{"formula": "GaHf₄AsN₂", "sg": "P-6m2", "case": "(11-20) surface plane, 4.9-Å-thick slab", "xc": "r²SCAN+SOC", "density of states within about 0.2 eV of the Fermi level [states/eV per atom]": 0.482}
{"formula": "Ag₅Pt₂", "sg": "C2/m", "case": "(001) surface plane, 12.4-Å-thick slab", "xc": "DFT (LDA)", "density of states within about 0.2 eV of the Fermi level [states/eV per atom]": 0.382}
{"formula": "MnTaGe", "sg": "P-62m", "xc": "DFT (r2SCAN)", "density of states within about 0.2 eV of the Fermi level [states/eV per atom]": 0.541, "spin polarisation near the Fermi level [%]": 1.74, "largest spin moment on one atom [μB]": 3.302}
{"formula": "BaCa6", "sg": "R-3", "case": "(10-10) surface, 14.2 Å film", "xc": "DFT-PBEsol", "surface energy [J/m²]": 0.50}
{"formula": "Ti₂NbSi₂C₅", "sg": "P3m1", "case": "Ge-for-Si substitution (site 1 of 2), sublattice concentration 1/8", "xc": "DFT-PBEsol", "density of states within about 0.4 eV of the Fermi level [states/eV per atom]": 0.312}
{"formula": "Ti2MoCu", "sg": "Fm-3m", "xc": "EAM (force field)", "shear modulus (Hill average) [GPa]": 48.90, "Young's modulus (Hill average) [GPa]": 129.8, "elastic constant C11 [GPa]": 157.9, "elastic constant C12 [GPa]": 108.2, "elastic constant C44 [GPa]": 76.75, "Poisson's ratio (Hill average)": 0.327}
{"formula": "ScK₃H₂F₄", "sg": "C2/m", "xc": "hybrid DFT (HSE06)", "remark": "doubtful", "electron effective mass [electron masses]": 3.11}
{"formula": "GaV₂C MAX phase", "case": "(10-10) surface plane, 10.0-Å-thick slab", "xc": "HISS", "density of states within about 0.2 eV of the Fermi level [states/eV per atom]": 0.414}
{"formula": "IrPdSi2", "sg": "P21/m", "case": "(110) surface, 8.8 Å film", "xc": "hybrid DFT (HSE06)", "density of states within about 0.2 eV of the Fermi level [states/eV per atom]": 0.306}
{"formula": "ordered Ta₀.₅Nb₀.₅P", "sg": "Pc", "xc": "DFT-PBEsol", "bulk modulus [GPa]": 211}
{"formula": "α-GaAgO₂", "case": "Br-for-O substitution, x_Br = 12.5%", "xc": "DFT (r2SCAN)", "lattice constant a [Å]": 3.027, "lattice constant c [Å]": 20.73, "mean distance from the doped site to its 4 nearest neighbours [Å]": 2.458, "change in volume per atom [%]": 13.88}
{"formula": "GdPdSb", "sg": "P63mc", "xc": "hybrid DFT (HSE06)", "density of states within about 0.2 eV of the Fermi level [states/eV per atom]": 0.095, "spin polarisation near the Fermi level [%]": 65.76, "largest spin moment on one atom [μB]": 7.089}
{"formula": "ZrTaV2Ge2", "sg": "P4mm", "case": "neutral Ta-on-V antisite, 24-atom cell", "xc": "r²SCAN+SOC", "density of states within about 0.4 eV of the Fermi level [states/eV per atom]": 0.427}
{"formula": "ScAgH₄Cr₂O₁₀", "sg": "P-1", "case": "neutral missing O atom (site 3 of 5), 36-atom supercell", "xc": "DFT (r2SCAN)", "net spin moment of the cell [μB]": 2}
{"formula": "AgPd₄O₈", "sg": "C2/m", "xc": "r²SCAN-L", "density of states within about 0.4 eV of the Fermi level [states/eV per atom]": 0.546}
{"formula": "Al₄RhIr", "sg": "C2/m", "case": "(010) surface plane, 7.1-Å-thick slab", "xc": "hybrid DFT (HSE06)", "work function [eV]": 4.49}
{"formula": "NiUSb₂", "sg": "P4/nmm", "case": "(101) surface plane, 7.7-Å-thick slab", "xc": "PBEsol+SOC", "density of states within about 0.2 eV of the Fermi level [states/eV per atom]": 1.960, "largest spin moment on one atom [μB]": 1.661, "largest orbital moment on one atom, in size [μB]": 2.363}
{"formula": "Nb3Au", "sg": "Pm-3n", "xc": "r²SCAN+D3(BJ)", "density of states within about 0.4 eV of the Fermi level [states/eV per atom]": 1.140}
{"formula": "L12 AuCu3", "sg": "Pm-3m", "case": "Lu substituting for Au, 1 in 8", "xc": "PET-MAD-S 1.6 (machine-learned potential)", "substitution energy [eV]": 0.10}
{"formula": "TiTe₄", "sg": "P4/mcc", "case": "(110) surface plane, 9.1-Å-thick slab", "xc": "r²SCAN+SOC", "remark": "doubtful: it includes the strain energy of another functional's geometry", "surface energy [J/m²]": 0.09}
{"formula": "NbInO₄", "sg": "P2/c", "case": "Ge-for-In substitution, sublattice concentration 1/4", "xc": "DFT (r2SCAN)", "theoretical widest gap near the Fermi level [eV]": 3.137, "theoretical gap between filled and empty levels [eV]": 0.000}
{"formula": "Au₃Sc₄Ge", "sg": "R-3m", "case": "neutral missing Sc atom (14-fold site), 32-atom supercell", "xc": "DFT (r2SCAN)", "mean outward shift of the defect site's first shell of neighbours [Å]": -0.047, "largest shift of a host atom [Å]": 0.675}
{"formula": "WMoSeTe3", "sg": "Pmm2", "case": "Sb substituting for Te (site 1 of 3), 1 in 12", "xc": "hybrid DFT (HSE06)", "theoretical widest gap near the Fermi level [eV]": 0.779, "theoretical gap between filled and empty levels [eV]": 0.000}
{"formula": "AlMnCrMo", "sg": "F-43m", "xc": "DFT-PBEsol", "volume [Å³ per atom]": 12.8}